compound	symmetry	system	functional	remark	substitution energy [eV]
In4TeSe2S	Pm	Pb substituting for In (site 4 of 8), 1 in 16	r2SCAN+rVV10	-	1.38
beta-GaSe	No. 194	substitutional Be on the Ga site, site fraction 1/16	r2SCAN+D3(BJ)	-	0.79
alpha-As2Te3	No. 12	substitutional Y on the Te site (site 3 of 3), site fraction 1/18	vdW-DF2	doubtful: it includes the strain energy of another functional's geometry	-2.09
CoCu2Al4	No. 12	substitutional Au on the Cu site, site fraction 1/10	HSE06	-	-0.37
CuSiO3	Pmma	Li substituting for Cu, 1 in 8	rVV10	not the ground state	-2.43
AlB2-type ScB2	-	substitutional F on the B site, site fraction 1/16	SevenNet-0 (machine-learned potential)	-	-0.38
SrPt6Ga4	P-6m2	Hg substituting for Ga (9-fold site), 1 in 12	vdW-DF-cx	doubtful: it includes the strain energy of another functional's geometry	1.67
Heusler MnCo2Si	-	substitutional Au on the Mn site, site fraction 1/8	PET-OMat-S (machine-learned potential)	-	2.13
BaCo2S3	Cmcm	Se substituting for S (4-fold site), 1 in 12	r2SCAN+rVV10	doubtful: it includes the strain energy of another functional's geometry	0.52
RhSn2	No. 140	substitutional Cd on the Sn site, site fraction 1/16	PBEsol	doubtful	0.45
stannite Cu2CdSnSe4	No. 121	substitutional Rh on the Sn site, site fraction 1/4	SevenNet-l3i5 (machine-learned potential)	-	1.55
Ag2GeSeTe2	No. 8	substitutional Pb on the Ge site, site fraction 1/6	LDA	doubtful: it includes the strain energy of another functional's geometry	0.14